First-principles data

At the vdW-DF-C09 level, a neutral P vacancy (site 1 of 4) in Al4P3As in Amm2 (32-atom cell, from the pure elements) (remark: doubtful: it includes the strain energy of another functional's geometry) shows an E$_{form}$ of 4.04 eV.